| Compound | Case | Method | Kinetic energy of the MoS along the normal (at 131.94 fs) [eV] | Kinetic energy of the MoS along the normal (at 166.96 fs) [eV] | Kinetic energy of the MoS along the normal (at 208.21 fs) [eV] |
|---|---|---|---|---|---|
| surface obtained by adding 4.8 S atoms per nm² to bare Mo(110) | recoil ejection of MoS from the surface, MoS with its shared ligands kicked outward normal to the surface, its Mo bonded to 10 surface Mo and 1 surface S atoms, its S atoms making 2 bonds to surface Mo, Mo 1.74 Å under the uppermost atom, 0.84 nm², 0 K, one run at 11.47 eV recoil | r²SCAN molecular dynamics | 1.66 | 1.09 | 0.82 |